Computed values

optB88-vdW//rev-vdW-DF2 gives the reaction Mo(Cp)* → Mo* + (Cp)* on Mo(321) (remark: the same calculation in rev-vdW-DF2 missed its lab check) a forward barrier Ea,fwd, referenced to the adsorbed reactant of 0.25 eV.
r²SCAN+rVV10//rev-vdW-DF2 gives cyclo[C(CH₂CH₃)CHCH(O)CHCH]* → cyclo[C(CHCH₃)CHCH(O)CHCH]* + H* on Ru(101̄1) (remark: the same calculation in rev-vdW-DF2 missed its lab check) a forward barrier Ea,fwd, referenced to the adsorbed reactant of 0.01 eV.
rev-vdW-DF2 predicts that the reaction Rh(acac)(cod)* → Rh(cod)* + acac* on Rh(111) precovered with 5.1 H per nm² (1.57 nm² cell, acac: acetylacetonate, cod: 1,5-cyclooctadiene) (remark: this method missed its lab check on clean surfaces' barriers; DFT didn't follow the whole path; an earlier saddle may be higher) has a forward barrier Ea,fwd, referenced to the adsorbed reactant of 0.34 eV and a transition-state level on the energy profile, with the gas-phase reactant as zero of -2.25 eV.